| Compound | Space group | Case | Functional | Remark | Result |
|---|---|---|---|---|---|
| wurtzite zinc monoxide | - | Ag_Zn–N_O, in its lowest form at each charge | DD-r2SCAN | not checked against measurements | lowest principal value of the elastic dipole tensor for q = +2, E_F = E_VBM (positive = expansive) 19.4 eV; elastic dipole tensor, middle principal component, q = +2, E_F at VBM, positive if the defect expands the lattice 24.2 eV; P_1 in the +2 charge state for E_F = E_v (elastic dipole principal values ordered P_1 ≥ P_2 ≥ P_3, positive for dilatation of the crystal) 26.5 eV |
| zircon-type hafnium(IV) silicate | - | Al_Si–F_O, in its lowest form at each charge | r2SCAN | not checked against measurements | lowest principal elastic dipole moment at charge 0 (positive sign: defect expands the lattice) 2.2 eV; intermediate eigenvalue of the elastic dipole tensor in charge state 0 (positive for lattice expansion) 6.2 eV; largest principal value of the elastic dipole tensor in charge state 0 (positive for lattice expansion) 11.8 eV |
| monoclinic zirconium(IV) oxide | P21/c, No. 14 | Sc_Zr defect, in its lowest form at each charge | r2SCAN | not checked against measurements | lowest principal value of the elastic dipole tensor for q = -1, E_F = E_VBM (positive = expansive) -2.0 eV; elastic dipole tensor, middle principal component, q = -1, E_F at VBM, positive if the defect expands the lattice -1.4 eV; P_1 in the -1 charge state for E_F = E_v (elastic dipole principal values ordered P_1 ≥ P_2 ≥ P_3, positive for dilatation of the crystal) 2.8 eV |
| α-aluminum(III) oxide | R-3c, No. 167 | Y_Al–O_i, in its lowest form at each charge | DD-r2SCAN | not checked against measurements | lowest principal elastic dipole moment at charge 0 (positive sign: defect expands the lattice) 27.7 eV; intermediate eigenvalue of the elastic dipole tensor in charge state 0 (positive for lattice expansion) 34.0 eV; largest principal value of the elastic dipole tensor in charge state 0 (positive for lattice expansion) 56.7 eV |
| cubic indium monophosphide | F-43m, No. 216 | Be_In–O_P, in its lowest form at each charge | HSE06 | - | lowest principal elastic dipole moment at charge 0 (positive sign: defect expands the lattice) -17.9 eV; intermediate eigenvalue of the elastic dipole tensor in charge state 0 (positive for lattice expansion) -17.9 eV; largest principal value of the elastic dipole tensor in charge state 0 (positive for lattice expansion) -4.7 eV |
| α-quartz silicon(IV) oxide | P3221, No. 154 | Sn_Si–O_i, in its lowest form at each charge | HSE06 | the supercell may bias an open shell's anisotropy; not checked against measurements | lowest principal value of the elastic dipole tensor for q = +1, E_F = E_VBM (positive = expansive) -1.6 eV; elastic dipole tensor, middle principal component, q = +1, E_F at VBM, positive if the defect expands the lattice 3.2 eV; P_1 in the +1 charge state for E_F = E_v (elastic dipole principal values ordered P_1 ≥ P_2 ≥ P_3, positive for dilatation of the crystal) 12.0 eV |
| monoclinic gallium sesquioxide | - | Zn_Ga–Ga_i, in its lowest form at each charge | r2SCAN | not checked against measurements | lowest principal value of the elastic dipole tensor for q = +2, E_F = E_VBM (positive = expansive) 9.9 eV; elastic dipole tensor, middle principal component, q = +2, E_F at VBM, positive if the defect expands the lattice 17.1 eV; P_1 in the +2 charge state for E_F = E_v (elastic dipole principal values ordered P_1 ≥ P_2 ≥ P_3, positive for dilatation of the crystal) 22.5 eV |
| 4H-SiC | P63mc | P on Si's site next to Sc on Si's site, in its lowest form at each charge | r2SCAN | not checked against measurements | lowest principal value of the elastic dipole tensor for q = +1, E_F = E_VBM (positive = expansive) 1.9 eV; elastic dipole tensor, middle principal component, q = +1, E_F at VBM, positive if the defect expands the lattice 11.1 eV; P_1 in the +1 charge state for E_F = E_v (elastic dipole principal values ordered P_1 ≥ P_2 ≥ P_3, positive for dilatation of the crystal) 15.2 eV |
| rock-salt magnesium monoxide | - | N_O–N_O, in its lowest form at each charge | DD-r2SCAN | the supercell may bias an open shell's anisotropy; not checked against measurements | lowest principal value of the elastic dipole tensor for q = +3, E_F = E_VBM (positive = expansive) 21.4 eV; elastic dipole tensor, middle principal component, q = +3, E_F at VBM, positive if the defect expands the lattice 22.1 eV; P_1 in the +3 charge state for E_F = E_v (elastic dipole principal values ordered P_1 ≥ P_2 ≥ P_3, positive for dilatation of the crystal) 28.8 eV |
| monoclinic HfO2 | P21/c | Nb on Hf's site next to S on O's site, in its lowest form at each charge | r2SCAN | the supercell may bias an open shell's anisotropy; not checked against measurements | lowest principal value of the elastic dipole tensor for q = -1, E_F = E_VBM (positive = expansive) -1.2 eV; elastic dipole tensor, middle principal component, q = -1, E_F at VBM, positive if the defect expands the lattice 9.5 eV; P_1 in the -1 charge state for E_F = E_v (elastic dipole principal values ordered P_1 ≥ P_2 ≥ P_3, positive for dilatation of the crystal) 21.6 eV |
| rhombohedral lanthanum aluminium oxide | R-3c, No. 167 | Mg_Al–N_O, in its lowest form at each charge | r2SCAN | rough, as the host's stress is far from linear; not checked against measurements | lowest principal value of the elastic dipole tensor for q = +2, E_F = E_VBM (positive = expansive) 12.9 eV; elastic dipole tensor, middle principal component, q = +2, E_F at VBM, positive if the defect expands the lattice 17.9 eV; P_1 in the +2 charge state for E_F = E_v (elastic dipole principal values ordered P_1 ≥ P_2 ≥ P_3, positive for dilatation of the crystal) 35.7 eV |
| c-boron nitride | - | Ca_B–V_B, in the lowest form on its migration path | PBEsol | not checked against measurements | lowest principal value of the elastic dipole tensor for q = -4, E_F = E_VBM (positive = expansive) 25.7 eV; elastic dipole tensor, middle principal component, q = -4, E_F at VBM, positive if the defect expands the lattice 53.9 eV; P_1 in the -4 charge state for E_F = E_v (elastic dipole principal values ordered P_1 ≥ P_2 ≥ P_3, positive for dilatation of the crystal) 60.6 eV |
| wurtzite aluminium nitride | - | S_N–Sc_Al, in its lowest form at each charge | HSE06 | not checked against measurements | lowest principal elastic dipole moment at charge 0 (positive sign: defect expands the lattice) 22.2 eV; intermediate eigenvalue of the elastic dipole tensor in charge state 0 (positive for lattice expansion) 27.2 eV; largest principal value of the elastic dipole tensor in charge state 0 (positive for lattice expansion) 30.1 eV |
| diamond cubic Si | Fd-3m | C on Si's site next to Te on Si's site, in its lowest form at each charge | HSE06 | - | lowest principal elastic dipole moment at charge 0 (positive sign: defect expands the lattice) -11.1 eV; intermediate eigenvalue of the elastic dipole tensor in charge state 0 (positive for lattice expansion) -11.1 eV; largest principal value of the elastic dipole tensor in charge state 0 (positive for lattice expansion) 8.4 eV |
| rutile GeO2 | P42/mnm | interstitial Br, in the lowest form on its migration path | PBEsol | a rival form or path lies close; not checked against measurements | lowest principal value of the elastic dipole tensor for q = -1, E_F = E_VBM (positive = expansive) 15.1 eV; elastic dipole tensor, middle principal component, q = -1, E_F at VBM, positive if the defect expands the lattice 42.2 eV; P_1 in the -1 charge state for E_F = E_v (elastic dipole principal values ordered P_1 ≥ P_2 ≥ P_3, positive for dilatation of the crystal) 49.5 eV |
| bixbyite scandium sesquioxide | - | Al_Sc–N_O, in its lowest form at each charge | DD-r2SCAN | the supercell may bias an open shell's anisotropy; not checked against measurements | lowest principal elastic dipole moment at charge 0 (positive sign: defect expands the lattice) -9.0 eV; intermediate eigenvalue of the elastic dipole tensor in charge state 0 (positive for lattice expansion) -8.0 eV; largest principal value of the elastic dipole tensor in charge state 0 (positive for lattice expansion) -4.4 eV |
| hcp cobalt metal | P63/mmc, No. 194 | Re_Co–V_Co, in the lowest form on its migration path | PBEsol | a rival form or path lies close; the same calculation in RPBE missed its lab check | lowest principal elastic dipole moment (positive sign: defect expands the lattice) -4.2 eV; intermediate eigenvalue of the elastic dipole tensor (positive for lattice expansion) -2.5 eV; maximum eigenvalue of the elastic dipole tensor P_ij (positive = expansive) -1.2 eV |
| sinoite (disilicon dinitride oxide) | - | B_Si–V_O, in its lowest form at each charge | DD-r2SCAN | the supercell may bias an open shell's anisotropy; not checked against measurements | lowest principal elastic dipole moment at charge 0 (positive sign: defect expands the lattice) -6.8 eV; intermediate eigenvalue of the elastic dipole tensor in charge state 0 (positive for lattice expansion) -4.0 eV; largest principal value of the elastic dipole tensor in charge state 0 (positive for lattice expansion) 0.4 eV |
| beta-trisilicon tetranitride | P63/m, No. 176 | Al_Si–Al_Si, in its lowest form at each charge | HSE06 | the pair may not be bound; not checked against measurements | lowest principal value of the elastic dipole tensor for q = -2, E_F = E_VBM (positive = expansive) 12.3 eV; elastic dipole tensor, middle principal component, q = -2, E_F at VBM, positive if the defect expands the lattice 14.7 eV; P_1 in the -2 charge state for E_F = E_v (elastic dipole principal values ordered P_1 ≥ P_2 ≥ P_3, positive for dilatation of the crystal) 19.6 eV |
| rutile tin(IV) oxide | - | Ga_Sn–Sb_Sn, in its lowest form at each charge | HSE06 | the pair may not be bound; the supercell may bias an open shell's anisotropy; not checked against measurements | lowest principal value of the elastic dipole tensor for q = +2, E_F = E_VBM (positive = expansive) -12.4 eV; elastic dipole tensor, middle principal component, q = +2, E_F at VBM, positive if the defect expands the lattice -7.3 eV; P_1 in the +2 charge state for E_F = E_v (elastic dipole principal values ordered P_1 ≥ P_2 ≥ P_3, positive for dilatation of the crystal) 2.2 eV |
| zinc-blende CdTe | F-43m | P on Te's site next to a vacancy of Te, in its lowest form at each charge | r2SCAN | not checked against measurements | lowest principal value of the elastic dipole tensor for q = +1, E_F = E_VBM (positive = expansive) 2.0 eV; elastic dipole tensor, middle principal component, q = +1, E_F at VBM, positive if the defect expands the lattice 2.0 eV; P_1 in the +1 charge state for E_F = E_v (elastic dipole principal values ordered P_1 ≥ P_2 ≥ P_3, positive for dilatation of the crystal) 2.8 eV |
| diamond (carbon) | - | Al_C–N_C, in its lowest form at each charge | HSE06 | - | lowest principal elastic dipole moment at charge 0 (positive sign: defect expands the lattice) 25.1 eV; intermediate eigenvalue of the elastic dipole tensor in charge state 0 (positive for lattice expansion) 28.1 eV; largest principal value of the elastic dipole tensor in charge state 0 (positive for lattice expansion) 28.1 eV |
| zinc-blende gallium monoarsenide | - | Rh_i defect, in its lowest form at each charge | DD-r2SCAN | - | lowest principal elastic dipole moment at charge 0 (positive sign: defect expands the lattice) 1.8 eV; intermediate eigenvalue of the elastic dipole tensor in charge state 0 (positive for lattice expansion) 4.2 eV; largest principal value of the elastic dipole tensor in charge state 0 (positive for lattice expansion) 8.0 eV |
| bixbyite diindium trioxide | - | Ga_In–V_O, in its lowest form at each charge | HSE06 | not checked against measurements | lowest principal value of the elastic dipole tensor for q = +2, E_F = E_VBM (positive = expansive) -7.9 eV; elastic dipole tensor, middle principal component, q = +2, E_F at VBM, positive if the defect expands the lattice -4.2 eV; P_1 in the +2 charge state for E_F = E_v (elastic dipole principal values ordered P_1 ≥ P_2 ≥ P_3, positive for dilatation of the crystal) -3.1 eV |